Formula & Space group & Theory & Remark & Mixing energy relative to Li2O and Na2O in the Fm-3m structure [meV atom⁻¹] \\
\hline
Na3LiO2 & Pn-3m & PET-OMAD-S (machine-learned potential) & doubtful: the cell and its end members may not have kept one structure & 95.53 \\
ordered Na1.75Li0.25O & P-43m & DFT-PBE & doubtful: the cell and its end members may not have kept one structure & 43.85 \\
Na3Li5O4 & P-43m & DFT (LDA) & doubtful: the cell and its end members may not have kept one structure & 114.6 \\